| Formula | Symmetry | Theory | Remark | Formation enthalpy [eV/atom] |
|---|---|---|---|---|
| Mo2PtCu | Pmm2 | LDA | doubtful: it includes the strain energy of another functional's geometry | -0.1 |
| CaAuAl | P4/nmm | PET-MAD-S 1.6 (machine-learned potential) | - | -0.7 |
| Zr3TiTa4Si4 | Amm2 | PET-OMAD-S (machine-learned potential) | - | -0.7 |
| Pb7S2Se3Te2 | R3m | PET-OMAD-S (machine-learned potential) | - | -0.3 |
| MgPd2Ag | Fm-3m | GGA-PBEsol | - | -0.4 |
| Hf3TiSe8 | C2/m | r²SCAN | - | -1.3 |
| Cd2Mg2SSe3 | P3m1 | PET-OMAD-S (machine-learned potential) | - | -0.9 |
| Cu2HgPbSe4 | I-42m | optPBE-vdW | - | -0.2 |
| Hf2PdPt5 | I4/mmm | HSE | - | -1.2 |
| Al4NP2Sb | P-4m2 | GGA-PBEsol | - | -0.4 |
| Ca2ZnO3 | P-3m1 | GGA-PBEsol | - | -2.4 |
| Rb2LiIrO6 | Fm-3m | HSE | - | -0.8 |